Simulation summary

Within r2SCAN ΔSCF on r2SCAN+rVV10 geometries, a surface Hf atom (bonded to 5 O and H; 0.8 Å below the adsorbate-free surface's top heavy atom; one of 2 alike) beside reacted trisilylamine (split into H8NSi3 (on Hf and O) and H (on Hf)) on pristine monoclinic HfO2(001) (at a coverage of 0.95/nm²) (remark: its lab check passed, but had no case like this; the surface is metastable, as it has a lower form; other products may be lower; less sure for a transition metal in a compound) is found to have a Hf 4f7/2 binding energy shift relative to the substrate peak of 0.01 eV, an initial-state Hf 4f7/2 chemical shift referenced to the substrate signal of -0.03 eV and a final-state term of ΔE_B(Hf 4f7/2) relative to the substrate peak of 0.04 eV.